DFT results

* ZnSe (space group F-43m) doped with 6.9×10²⁰ cm⁻³ P occupying 3.12% of the Se sublattice, without spin-orbit coupling, periodic arrangement of neutral dopant atoms, undoped bulk r2SCAN cell dimensions: DFT-r2SCAN (remark: not checked against measurements) shift caused by doping in the lowest of the levels split from the top of the valence band -0.473 eV, share of the valence-band-edge spectral weight in the lowest split level 9 %, doping-induced shift of the second-lowest sublevel of the split valence band edge 0.126 eV, spectral weight of the second-lowest sublevel of the split valence band edge 90 %
* In2O3 (Ia-3) with Zr on 1.56% of the In sites (4.8×10²⁰ cm⁻³), periodic array of neutral dopants, site beside 6 O, at the undoped r2SCAN lattice, site symmetry 2, no spin-orbit coupling: TASK on r²SCAN geometries (remark: not checked against measurements; another form is close in energy, and other methods may prefer it) shift caused by doping in the lowest of the levels split from the top of the valence band -0.164 eV, share of the valence-band-edge spectral weight in the lowest split level 11 %, doping-induced shift of the second-lowest sublevel of the split valence band edge -0.011 eV, spectral weight of the second-lowest sublevel of the split valence band edge 86 %